Simulation summary

Q: What does DFT-HSE06 give for As2Ba3N8O6P4 in P-1, triclinic (under uniaxial strain of -1.2% in the [001] direction)?
A: The calculated smallest direct gap is 5.380 eV, the energy relative to the unstrained cell is 0.969 meV/atom and the uniaxial stress, positive in tension is -1.874 GPa.

Task: estimate the DFT-HSE06 result for CdCu6Si in P-6m2, hexagonal.
Answer: density of states within about 0.2 eV of the Fermi level 0.263 states/eV per atom

Task: estimate the EAM (force field) result for Cu4MgPt in F-43m, cubic.
Answer: volume 13.7 Å³ per atom

Q: What does DFT-PBEsol give for YC2 in P6/mmm?
A: The formation energy is 0.59 eV per atom.
As measured, YC2 (I4/mmm) has a formation enthalpy of -26 kcal/mol (298.15 K).